Simulation summary

BaPdSi₂(011) surface (Pmmn, no. 59), Ba-terminated, with Si beneath / DFT (r2SCAN) / surface energy: 1.0 J/m^2